Calculated properties

| formula | case | method | remark | result |
|---|---|---|---|---|
| Si(111)–Er₅Si₃ interface, with As segregated at the interface | - | r2SCAN with HSE06 band edges | this method failed its lab check; 4f levels left out | Schottky barrier to the conduction band 0.32 eV; Schottky barrier to the valence band 0.79 eV |
| tetragonal CdSiAs₂(110) with a tetragonal AgGaSe₂(110) overlayer | - | r2SCAN+rVV10 with HSE06 band edges | not checked against measurements | E_v(AgGaSe₂) - E_v(CdSiAs₂) -0.46 eV; E_c(AgGaSe₂) - E_c(CdSiAs₂) -0.53 eV |
| TiSi₂(010) [Cmcm]/bcc Mo(100) interface | - | r2SCAN+rVV10 | - | W_sep 4.73 J/m²; shortest nearest-neighbour distance across the interface 2.43 angstrom; ΔΦ (TiSi₂ relative to Mo) 0.33 eV |
| Ga in place of Si at the interface of SiO2 on Si(001), rough model | 1.69×10¹⁴ per cm² | DFT (r2SCAN) | includes band bending; an idealized interface; this method failed its lab check | electron potential energy step due to the dopant, SiO₂ side minus Si side 0.29 eV |
| AlN(101̄0)–Ta₂C interface | - | DFT (r2SCAN) | - | interface energy per unit area 2.14 J/m² |
| bcc Ta(100) on cubic PbS(100) | - | r2SCAN+rVV10 with HSE06 band edges | this method failed a lab check: a barrier's change between two metals on one substrate | Schottky barrier to the valence band 0.33 eV |
| crystalline NbTiN2 on amorphous HfO2 with 7 O/nm² between them | - | DFT (r2SCAN) | a learned potential made the glass | Φ_m of the separated electrode 6.363 eV |
| amorphous Al0.6Ga0.4O1.5 on SiGe3 | - | DFT (r2SCAN) | a learned potential made the glass; this method failed its lab check | insulator density 3.702 g/cm^3; ion-clamped dielectric constant of the insulator 2.876 |
| Pm-3m FeCo(110) on Fm-3m NbN(100) | - | r2SCAN+rVV10 | - | W_sep 2.70 J/m²; shortest nearest-neighbour distance across the interface 2.22 angstrom; ΔΦ (FeCo relative to NbN) 1.81 eV |
| interface of β-AlGaO₃ with β-(AlₓIn₁₋ₓ)₂O₃ (x = 0.75) (substrate: β-Al₁.₅In₀.₅O₃(001)) | - | a dielectric-dependent hybrid + SOC | this method failed a lab check: barrier for holes | E_v(β-AlGaO₃) - E_v(β-Al₁.₅In₀.₅O₃) 0.145 eV |
| I4/mmm TiGa3(112) on C2/c BiO2(100) | - | r2SCAN+rVV10 | - | shortest nearest-neighbour distance across the interface 1.66 angstrom; interfacial dipole shift -1.43 eV |
| NbB on Ge(001) | - | r2SCAN with HSE06 band edges | this method failed its lab check | Schottky barrier to the conduction band 0.63 eV; Schottky barrier to the valence band 0.03 eV |
| α-Ga₂O₃(0001)–FeB₄ interface | - | r2SCAN with HSE06 band edges | this method failed its lab check | Schottky barrier to the conduction band 0.95 eV; Schottky barrier to the valence band 3.68 eV |
| CuZn(110)/monazite-structured LaPO₄(001) | - | r2SCAN+rVV10 | this method failed a lab check: a work of adhesion's change between two substrates | W_sep 0.62 J/m²; interfacial work of adhesion (bounded above by 2γ of the metal) 0.62 J/m²; contact angle θ 128 ° |
| Mn5Si3-type Y₅Si₃(0001)/trigonal Ti₂O(0001) interface | - | r2SCAN+rVV10 | - | W_sep 3.09 J/m²; shortest nearest-neighbour distance across the interface 2.60 angstrom; ΔΦ (Y₅Si₃ relative to Ti₂O) -0.85 eV |
| cubic NbRuSb(100)/tetragonal SrS₂(001) interface | - | r2SCAN+rVV10 | - | W_sep 3.01 J/m²; shortest nearest-neighbour distance across the interface 2.44 angstrom; interfacial dipole shift -2.03 eV |
| C_Si substitutional impurity at the TiSi(001)∥Si(111) interface | 1.95 x 10^14 cm^-2 | DFT (r2SCAN) | another sort of site lies lower; a lone dopant may differ; an idealized interface; this method failed its lab check | n-SBH shift relative to the undoped interface -0.02 eV |
| tetragonal TaAs(101)/cubic LaPd₃(110) interface | - | r2SCAN+rVV10 | - | W_sep 3.06 J/m²; shortest nearest-neighbour distance across the interface 2.46 angstrom; ΔΦ (TaAs relative to LaPd₃) 0.43 eV |
| cubic Co₂MnGa(111)/trigonal SnSe₂(0001) interface | - | r2SCAN+rVV10 | this method failed a lab check: work of separation | W_sep 3.80 J/m² |
| cubic LaSn₃(110)/cubic Ta₃Al₂C(110) interface | - | r2SCAN+rVV10 | - | W_sep 2.49 J/m²; shortest nearest-neighbour distance across the interface 2.66 angstrom; ΔΦ (LaSn₃ relative to Ta₃Al₂C) 0.10 eV |
| cubic SrTiO₃(110)/tetragonal InGaSb₂(100) [zincblende (110)] interface | - | r2SCAN+rVV10 | - | W_sep 0.55 J/m²; shortest nearest-neighbour distance across the interface 1.90 angstrom; interfacial dipole shift -0.43 eV |
| tetragonal CuAl₂(110) on orthorhombic ScAlN₂(010) [wurtzite (10-10)] | - | r2SCAN+rVV10 with HSE06 band edges | this method failed a lab check: a barrier's change between two metals on one substrate | Schottky barrier to the conduction band 1.46 eV; Schottky barrier to the valence band 2.75 eV |
| cubic YSb(100)/rock-salt HoS(100) interface | - | r2SCAN+rVV10 | - | W_sep 0.85 J/m²; shortest nearest-neighbour distance across the interface 3.06 angstrom; ΔΦ (YSb relative to HoS) 1.73 eV |
| Cr3Si on Si(110), with segregated H | - | DFT (r2SCAN) | - | interface energy per unit area 1.64 J/m² |